We ran r2SCAN meta-GGA on rhombohedral AlB<sub>3</sub>C<sub>3</sub> in #167 and found that its bulk modulus is 190 GPa.

When monoclinic SrCa<sub>2</sub>O<sub>3</sub> in #12 is calculated with r2SCAN meta-GGA, the calculated energy band gap is 4.01 eV.

We ran r2SCAN meta-GGA on rhombohedral Pd<sub>4</sub>VMo<sub>7</sub>N<sub>6</sub> in #160 and found that its net magnetic moment μ is 0.00 μB per atom.

When monoclinic ordered CuTe<sub>0.5</sub>S<sub>1.5</sub> in #9 is calculated with r2SCAN+rVV10, the bulk modulus is 59 GPa.